r2SCAN gives CsRbF2 (space group Fd-3m) a shear modulus of 12 GPa and a Young's modulus of 32 GPa.

r²SCAN+rVV10 predicts that PbTl4Te3 (space group R-3m, no. 166) has a shear modulus of 15 GPa and a Young's modulus of 38 GPa.

r2SCAN predicts that LiCu3Be2 (space group C2221) (no spin) has a shear modulus of 53 GPa and a Young's modulus of 136 GPa.

r2SCAN gives InNi2Sc2 (space group Cmmm, no. 65) a shear modulus of 40 GPa and a Young's modulus of 105 GPa.

r2SCAN gives AlNiSc (space group P-62m, no. 189) a shear modulus of 40 GPa and a Young's modulus of 108 GPa.

r²SCAN+rVV10 predicts that Nb6O12I7 (space group C2/m, no. 12) has a shear modulus of 13 GPa and a Young's modulus of 32 GPa.

r²SCAN+rVV10 predicts that SnBaTl4Te4 (space group R-3m, no. 166) has a shear modulus of 16 GPa and a Young's modulus of 40 GPa.

r²SCAN+rVV10 gives Na2Cr2CP2 (space group I4/mmm) a shear modulus of 44.3 GPa and a Young's modulus of 111 GPa.

r2SCAN gives Mo4Nb3N5 (space group P-6m2, no. 187) a shear modulus of 154.8 GPa and a Young's modulus of 401 GPa.

r2SCAN gives Ti2SiB2 (space group P6_3/mmc, no. 194) a shear modulus of 163 GPa and a Young's modulus of 380 GPa.

r2SCAN predicts that W2Re3Co3B4 (space group Pm) has a shear modulus of 122.3 GPa and a Young's modulus of 329 GPa.

r²SCAN+rVV10 gives HfHgS2 (space group R-3m, no. 166) a shear modulus of 19 GPa and a Young's modulus of 47 GPa.

PBE gives Be2B (space group P-62m) a shear modulus of 100 GPa and a Young's modulus of 249 GPa. When Be2B (Fm-3m) is measured, the shear modulus is 123 GPa (ceramic, ultrasonic velocity).

r²SCAN+rVV10 gives Cs2C7N10 (space group P1) a shear modulus of 14 GPa and a Young's modulus of 35 GPa.

r²SCAN+rVV10 predicts that sulfur trioxide (SO3) (space group Cc, no. 9) has a shear modulus of 15 GPa and a Young's modulus of 35 GPa.

r2SCAN predicts that Mo3MgS4 (space group P-1, no. 2) has a shear modulus of 50 GPa and a Young's modulus of 127 GPa.

r2SCAN predicts that Ru2CeP2 (space group I4/mmm, no. 139) has a shear modulus of 102 GPa and a Young's modulus of 246 GPa.

PBE gives NbTiCSe (space group P6_3mc, no. 186) (without spin polarization) a shear modulus of 110 GPa and a Young's modulus of 271 GPa.

PBE gives NaH2F3 (space group P2_1/m, no. 11) a shear modulus of 5.5 GPa and a Young's modulus of 15 GPa.

r2SCAN gives Rh2ThB2 (space group Fddd, no. 70) a shear modulus of 41 GPa and a Young's modulus of 116 GPa.

r2SCAN gives Al2CoSc (space group Cmcm, no. 63) a shear modulus of 59 GPa and a Young's modulus of 151 GPa.

r²SCAN+U predicts that calcite-type nickel carbonate has a shear modulus of 77 GPa and a Young's modulus of 197 GPa.

r2SCAN gives Be3CoTc2 (space group P6_3/mmc, no. 194) a shear modulus of 155 GPa and a Young's modulus of 385 GPa.

r²SCAN+rVV10 gives cadmium telluromolybdate (CdMoTeO6) (space group P-42_1m, no. 113) a shear modulus of 26 GPa and a Young's modulus of 70 GPa.

r2SCAN gives LaAsS (space group Pnma) a shear modulus of 48 GPa and a Young's modulus of 119 GPa.

r2SCAN gives CoU (space group I2_13, no. 199) a shear modulus of 71 GPa and a Young's modulus of 193 GPa.

r2SCAN predicts that Ti2CoGa (space group Fm-3m) has a shear modulus of 66 GPa and a Young's modulus of 173 GPa.

r²SCAN+rVV10 gives Mn3CoRbO8 (space group Cm, no. 8) a shear modulus of 75 GPa and a Young's modulus of 197 GPa.

r²SCAN+rVV10 predicts that Tl2AgTaS4 (space group C2/c) has a shear modulus of 8 GPa and a Young's modulus of 20 GPa.

r2SCAN gives MnTaP (space group Pnma, no. 62) a shear modulus of 125 GPa and a Young's modulus of 311 GPa.

r2SCAN predicts that TiNi3Au2 (space group R3m) has a shear modulus of 63 GPa and a Young's modulus of 170 GPa.

r²SCAN+U predicts that Cr2Al3Co3O12 (space group R3, no. 146) has a shear modulus of 147.6 GPa and a Young's modulus of 368 GPa.